First-principles data

* calcium lanthanum sulfide CaLa2S4 (space group I-42d), phosphorus-on-sulfur substitution (P_S), sublattice concentration 1/16: r2SCAN net magnetic moment of the simulation cell (spin only) 1 μ_B, maximum local spin moment 0.454 μ_B
* normal spinel MgGa2O4, neutral magnesium on the gallium site (Mg_Ga), supercell of 28 atoms: r2SCAN (remark: doubtful) net magnetic moment of the simulation cell (spin only) 0.002 μ_B, maximum local spin moment 0.061 μ_B
* 3C-SiC (space group F-43m), In substituting for Si, 1 in 16: PBE (remark: doubtful) net magnetic moment of the simulation cell (spin only) 0.259 μ_B, maximum local spin moment 0.012 μ_B
* ordered Cd0.5Zn0.5O (space group P3m1), neutral fluorine interstitial (F_i), supercell of 36 atoms: PBEsol (remark: doubtful) net magnetic moment of the simulation cell (spin only) 0.391 μ_B, maximum local spin moment 0.017 μ_B
* MoSSe (space group P-6m2), antimony-on-selenium substitution (Sb_Se), 1-in-8 doping, with +2% equibiaxial strain parallel to (0001): HSE06 (remark: doubtful) net magnetic moment of the simulation cell (spin only) 0.000 μ_B, maximum local spin moment 0.001 μ_B
* Ge5Si (space group P6_3mc), neutral germanium-site vacancy (V_Ge) (site 2 of 5), supercell of 36 atoms: PBE (remark: doubtful: the moment doesn't fit the electron count, so bands are partly filled on this k-mesh) net magnetic moment of the simulation cell (spin only) 0.602 μ_B, maximum local spin moment 0.077 μ_B
* ScAl3N4 (space group P3m1), Cd substituting for Al (site 1 of 3), 1 in 12: PBEsol (remark: doubtful) net magnetic moment of the simulation cell (spin only) 1 μ_B
* GaBN2 (space group P3m1), lead-on-gallium substitution (Pb_Ga) (site 1 of 3), sublattice concentration 1/12: LDA net magnetic moment of the simulation cell (spin only) 1 μ_B, maximum local spin moment 0.381 μ_B
* ordered Ba0.5Sr0.5TiO3 (space group R3m), nitrogen-on-oxygen substitution (N_O) (5-fold site), doped with 8.33% nitrogen: PBE net magnetic moment of the simulation cell (spin only) 1 μ_B, maximum local spin moment 0.822 μ_B
* TiGeO4 (space group Cmmm), neutral titanium-site vacancy (V_Ti), supercell of 24 atoms: LDA (remark: doubtful: the moment doesn't fit the electron count, so bands are partly filled on this k-mesh) net magnetic moment of the simulation cell (spin only) 2.995 μ_B, maximum local spin moment 0.413 μ_B
* Ag2SiTeO6 (space group R3), bismuth-on-silicon substitution (Bi_Si), sublattice concentration 1/4: LDA (remark: doubtful) net magnetic moment of the simulation cell (spin only) 0.919 μ_B
* sodium iron oxide NaFeO2 (space group P4_12_12), nickel-on-iron substitution (Ni_Fe), sublattice concentration 1/8: PBEsol net magnetic moment of the simulation cell (spin only) 2 μ_B, maximum local spin moment 3.428 μ_B
* RbNa2BO3 (space group Pmmn), hydrogen-on-oxygen substitution (H_O) (5-fold site), doped with 16.7% hydrogen: LDA (remark: doubtful) net magnetic moment of the simulation cell (spin only) 0.003 μ_B, maximum local spin moment 0.000 μ_B
* cesium magnesium fluoride CsMgF3 (space group Pm-3m), indium-on-magnesium substitution (In_Mg), doped with 25% indium: WC net magnetic moment of the simulation cell (spin only) 0.969 μ_B, maximum local spin moment 0.385 μ_B
* molybdenum sulfide MoS2, iodine-on-sulfur substitution (I_S) in a sheet, doped with 7.14% iodine: WC net magnetic moment of the simulation cell (spin only) 1 μ_B, maximum local spin moment 0.275 μ_B
* Al4BAs5 (space group Cm), neutral arsenic-site vacancy (V_As) (site 2 of 5), supercell of 30 atoms: r2SCAN net magnetic moment of the simulation cell (spin only) 1.001 μ_B, maximum local spin moment 0.265 μ_B
* Ti2CO2 (space group I-4m2), arsenic-on-carbon substitution (As_C), sublattice concentration 1/5: PBEsol+U (remark: doubtful) net magnetic moment of the simulation cell (spin only) 0.343 μ_B, maximum local spin moment 0.026 μ_B
* chromium oxide Cr2O3 (space group R-3c), tin-on-chromium substitution (Sn_Cr), sublattice concentration 1/16: r2SCAN (remark: doubtful: the moment doesn't fit the electron count, so bands are partly filled on this k-mesh) net magnetic moment of the simulation cell (spin only) 3.552 μ_B, maximum local spin moment 2.912 μ_B
* Pb2ZrTiO6 (space group Pmm2), N substituting for O (next to 2 Zr), 8.33% N: PBE net magnetic moment of the simulation cell (spin only) 0.926 μ_B
* manganese chromium oxide MnCr2O4 (space group I4_1md), neutral manganese on the chromium site (Mn_Cr), supercell of 28 atoms: PBEsol net magnetic moment of the simulation cell (spin only) 1 μ_B, maximum local spin moment 4.195 μ_B
* Y2Si2O7 (space group P2_1/m), barium-on-yttrium substitution (Ba_Y), sublattice concentration 1/8: r2SCAN net magnetic moment of the simulation cell (spin only) 1 μ_B, maximum local spin moment 0.341 μ_B
* ordered Mg0.2Zn0.8S (space group R3m), phosphorus-on-sulfur substitution (P_S) (site 2 of 5), doped with 6.67% phosphorus: WC net magnetic moment of the simulation cell (spin only) 1 μ_B, maximum local spin moment 0.590 μ_B
* GeCrTe3, gallium-on-chromium substitution (Ga_Cr) in a sheet, sublattice concentration 1/6: PBE net magnetic moment of the simulation cell (spin only) 15 μ_B, maximum local spin moment 2.801 μ_B
* w-BN (space group P63mc), neutral B interstitial, 48-atom cell: mBJ net magnetic moment of the simulation cell (spin only) 1 μ_B, maximum local spin moment 0.410 μ_B